First-principles data

Crystal, Symmetry, System, Functional, Result
YRuZn2, I4/mmm, -, PBEsol, lowest optical phonon at the zone centre (negative if imaginary) 109.9 cm⁻¹; resistivity from phonons at 300 K (in the basal plane) 14.32 μΩ cm; resistivity from phonons at 300 K (along c) 18.20 μΩ cm; electron-phonon coupling constant λ 0.291; electrons' mean free path at 300 K 9.672 nm
beta-cobalt monoaluminide, -, applied [001]–[110] shear of +1.5%, PET-OMat-S (machine-learned potential), lowest optical phonon at the zone centre (negative if imaginary) 315.4 cm⁻¹